Calculated properties

formula, space group, system, method, remark, result
Cs2InCl5, I4mm, -, SG4, -, volume 36.8 Å3/atom
Mn2FeInN, P4/mmm, "neutral v_In, 30-site supercell", PBEsol+DMFT, -, maximum dynamically screened moment of a d shell in the paramagnetic state 3.424 Bohr magnetons; max. d-shell μ_inst 3.612 Bohr magnetons
lead(IV) oxide (PbO2), Pnma, "(100) face, 16.3 Å slab", PBEsol+D3(BJ), -, electron work function 6.91 eV
(100)-oriented Fe3PtNi3 surface, I4mm, 3.8 Å slab, r²SCAN, -, magnetic moment 1.78 Bohr magnetons per atom
Rh3PtAl4, P4/mmm, "neutral Rh_Al (next to 8 Rh), 32-atom cell, chemical potentials of the pure elements", PET-OMAD-S (machine-learned potential), doubtful: it relaxed to a cell whose proportions differ from the given one's by over 8%, formation energy 2.51 eV
YCuPb, -, "(10-10) film, about 8 Å thick, with Au for the outermost Cu", r²SCAN, doubtful, "near-Fermi-level density of states (DOS, window half-width ≈ 0.2 eV) 0.512 states/eV per atom"
La2Rh3GaSi4, P-4m2, "neutral v_Si (site 3 of 3), 30-site supercell", HSE, -, "near-Fermi-level density of states (DOS, window half-width ≈ 0.4 eV) 0.444 states/eV per atom"
CrPd14Ga, P4/mmm, "neutral Pd vacancy (site 1 of 5), 32-atom cell, from the pure elements", HSE, doubtful: it includes the strain energy of another functional's geometry, formation energy 1.33 eV
(100)-oriented V2Ni3 surface, Cmcm, 19.0 Å slab, r²SCAN, -, surface energy σ 2.75 J/m²
Fe3Pt2Pd, P2/m, -, PBEsol+SOC, -, calculated band-gap energy 0.00 eV
copper iron tin sulfide (Cu2FeSnS4), I-42m, "(100) face, 13.5 Å slab", MACE-MPA-0 (machine-learned potential), not the ground state, surface energy σ 0.60 J/m²
GeBiSbTe4, P2, "neutral Sb_i, 28-site supercell", r²SCAN, -, max. displacement of host atoms 0.338 Å
Cd2HgS3, P63mc, "neutral S_Hg, 36-atom cell, chemical potentials of the pure elements", mBEEF, doubtful: it includes the strain energy of another functional's geometry, formation energy 2.10 eV
CsHS2O7, P-1, -, GGA-PBEsol, -, E_f -1.53 eV atom⁻¹
La4Ni6Pt2SiGe7, I-42m, -, SevenNet-0 (machine-learned potential), -, transverse elastic wave velocity in the polycrystal 1.826 km s⁻¹; Debye temperature from elastic constants 235.5 K
Nb3Au2, I4/mmm, "(110) surface, 7.2 Å film", HISS, -, electron work function 4.71 eV
Y3Se2, R-3m, "neutral v_Y (6-fold site), 35-site supercell", LDA, -, "near-Fermi-level density of states (DOS, window half-width ≈ 0.4 eV) 0.857 states/eV per atom"
chromium diarsenide (CrAs2), Pnn2, "neutral v_As, 36-site supercell", SCAN+rVV10, "doubtful: the moment doesn't fit the electron count, so bands are partly filled on this k-mesh", total spin magnetic moment of the cell 0.858 Bohr magnetons; largest atomic spin magnetic moment 2.985 Bohr magnetons
Sc3Zr2Co2, C2/m, -, r²SCAN, -, E_f -0.16 eV atom⁻¹
Cd3HgSe4, Pm, "P_Se (site 3 of 4), 25% P doping", HSE, -, calculated largest eigenvalue gap in the neighborhood of the Fermi level 0.835 eV; calculated energy gap between occupied and unoccupied states 0.000 eV
ScClI2, C2/m, "two-dimensional (2D) nanosheet, 1-layer-thick film", BEEF-vdW, -, VBM depth below vacuum 6.63 eV
MgZn3SSe3, Cm, "neutral Mg vacancy, 32-atom cell", optB88-vdW, -, calculated largest eigenvalue gap in the neighborhood of the Fermi level 1.581 eV; calculated energy gap between occupied and unoccupied states 0.000 eV
Ga3Al3P4As2, P3m1, "neutral v_Ga (site 1 of 3), 48-site supercell", LDA, "doubtful: the moment doesn't fit the electron count, so bands are partly filled on this k-mesh", total spin magnetic moment of the cell 0.822 Bohr magnetons; largest atomic spin magnetic moment 0.186 Bohr magnetons
Ti3TaC2N2, R-3m, "Zr substituting for Ta, 1 in 4", r²SCAN, -, "near-Fermi-level density of states (DOS, window half-width ≈ 0.4 eV) 0.355 states/eV per atom"
Mg4IrCu3, P4/mmm, "neutral Mg_Cu (site 3 of 3), 32-site supercell", r²SCAN, -, average outward breathing displacement of the defect's nearest neighbours 0.107 Å; max. displacement of host atoms 0.108 Å
gamma-germanium(IV) nitride, -, "Na_Ge (6-fold site), 1 in every 12 substituted", r²SCAN, -, total spin magnetic moment of the cell 3 Bohr magnetons; largest atomic spin magnetic moment 0.405 Bohr magnetons
2H-niobium disulphide, -, -, SG4, -, "near-Fermi-level density of states (DOS, window half-width ≈ 0.4 eV) 0.712 states/eV per atom"
Nb3C2, R-3c, "(0001) surface, 7.5 Å film", r2SCAN+SOC, -, electron work function 4.69 eV
Hf4S3Se4Te, Pm, "neutral Se_S (site 3 of 3), 24-site supercell", r2SCANh, -, calculated largest eigenvalue gap in the neighborhood of the Fermi level 0.616 eV; calculated energy gap between occupied and unoccupied states 0.616 eV
Ba2YS3, P-3m1, -, HISS, -, calculated band-gap energy 0.00 eV
Na3LiBe4Sb4, I4mm, -, r²SCAN, -, harmonic average of the effective mass of holes over crystal directions 0.258 m0; enthalpy of mixing ΔH_mix from the P4/nmm end members NaBeSb and LiBeSb 9.213 meV/atom
B2 TiCo, -, "Si_Co, 1 in every 16 substituted", GGA-PBEsol, doubtful, "near-Fermi-level density of states (DOS, window half-width ≈ 0.4 eV) 1.103 states/eV per atom; spin polarization around the Fermi energy 7.30 %; total spin magnetic moment of the cell 9.867 Bohr magnetons; largest atomic spin magnetic moment 0.789 Bohr magnetons"